With r2SCAN with HSE06 band edges, we obtain for chromium replacing hafnium (Cr_Hf) in HfZr3O8 (I-42m, #121) (remark: further charges may be stable) a number of unpaired electrons per defect of charge +2 of 0.00, a number of unpaired electrons per defect of charge +1 of 1, a number of unpaired electrons per defect of charge 0 of 2, a number of unpaired electrons per defect of charge -1 of 3, a number of unpaired electrons per defect of charge -2 of 4 and a number of unpaired electrons per defect of charge -4 of 2. With r2SCAN+rVV10 with HSE06 band edges, we obtain for O vacancy in C9H8O4S (P-1) (site 2i at 0.24 0.61 0.89) a zero-phonon transition energy for hole capture by the q = -1 defect of 3.02 eV, a Franck–Condon relaxation energy on hole trapping by the -1 charge state of 0.39 eV, an avg. phonon energy (h⁺ capture at q = -1) of 140 meV, a classical hole capture barrier (q = -1) of 4.40 eV, a luminescence peak if a centre of charge -1 captures a hole radiatively of 2.63 eV and an emission bandwidth at 300 K for hole capture by a center of charge -1 of 0.55 eV.